Computed values

- SiMe2(NMe2)2 adsorbed on a free monolayer of h-BN, not dissociated, surface concentration 0.74E14 cm-2: r2SCAN+rVV10 shortest nonbonded distance from adsorbate H to surface B 2.75 Å, largest change in Si-N bond length on adsorption 0.019 Å, largest change in C-H bond length on adsorption 0.012 Å